DFT results

Compound & Case & Theory & Remark & Energy of the transition state relative to the gas-phase reactant [eV] \\
\hline
reaction Ru(CH3)Cp(CO)2* → Ru(CH2)Cp(CO)2* + H* on Ru(0001) precovered with 6.3 CH3 per nm² & surface cell area 1.59 nm² & r2SCAN+rVV10//rev-vdW-DF2 & the same calculation in rev-vdW-DF2 missed its lab check on clean surfaces' barriers; the barrier may be too high, as the path starts above the reactants' lowest state; the layer rearranges into a higher form than its reference, and a lower one may exist; the search may have missed a lower arrangement of the layer; any barrier to entering the layer is left out & -0.92 \\
loss of one H atom from adsorbed Rh(CH$_2$CHCH$_2$)$_3$ to the Rh(211) surface, leaving Rh(CH$_2$CHCH$_2$)$_2$(CH$_2$CHCH)* and H*, at an oxygen precoverage of 7.9 atoms per nm² & surface cell area 1.78 nm² & RPBE//rev-vdW-DF2 & - & 1.31 \\
HCOOH* → HCOO* + H* on Mo(110) already carrying 1.7 × 10¹⁴ C$_6$H$_6$/cm² & surface cell area 1.75 nm² & optB88-vdW//rev-vdW-DF2 & the same calculation in rev-vdW-DF2 missed its lab check on clean surfaces' barriers; any barrier to entering the layer is left out & -1.13 \\
surface reaction (CH3)2NNH2* → CH3N(CH2)NH2* + H* on the (111) face of iridium at an initial methylcyclopentadienyl (MeCp) coverage of 1.9 nm⁻² & cell cross-section 1.61 nm^2 & r2SCAN+rVV10//rev-vdW-DF2 & the same calculation in rev-vdW-DF2 missed its lab check on clean surfaces' barriers; any barrier to entering the layer is left out & -0.82 \\
reaction Ru(acac)3* → Ru(CH3C(O)CC(CH3)O)(acac)2* + H* on Al-terminated RuAl(100) precovered with 2.5 CH3 per nm² & 1.61 nm² cell, acac: acetylacetonate & RPBE//rev-vdW-DF2 & any barrier to entering the layer is left out & 1.97 \\